Simulation summary

Compound, Symmetry, Case, Theory, Remark, Surface energy [J m-2]
HfSiC2, #156, "(11-20) surface, 6.7 Å film", SevenNet-0 (machine-learned potential), -, 2.0
PbCdSSe, #160, "(11-20) surface, 8.1 Å film", revPBE, doubtful: it includes the strain energy of another functional's geometry, 0.1
C40 tantalum disilicide, -, "(0001) surface, 11.0 Å film", r²SCAN, doubtful: it includes the strain energy of another functional's geometry, 2.5
CuCo2, #10, "(001) surface, 6.1 Å film", GGA-PBE, doubtful: it includes the strain energy of another functional's geometry, 1.9
Pt3Se4Te2, #12, "(010) surface, 3.9 Å film", GGA-PBEsol, -, 0.6
Fe5PtNi4, P4/mmm, "(110) surface, 5.4 Å film", GGA-PBEsol, -, 2.6
indium(III) nitride, #216, "(110) surface, 10.6 Å film", GGA-PBEsol, -, 1.5
TaHfN2, #187, "(11-20) surface, 7.5 Å film", r²SCAN, doubtful: it includes the strain energy of another functional's geometry, 2.5